According to r²SCAN+D3(BJ), Bi<sub>6</sub>WO<sub>12</sub> in R-3, #148 has a static dielectric constant of 51.3.
According to DFT (PBEsol), FrTl<sub>2</sub>NbS<sub>4</sub> in I-42m, #121 has a static dielectric constant of 15.0.